monoclinic SnNi₂Se₂S (#12) by rev-vdW-DF2 (remark: doubtful: it includes the strain energy of another functional's geometry) → formation energy referenced to the P3̄m1 phases of SnNi₂Se₃ and SnNi₂S₃ 6.438 meV atom⁻¹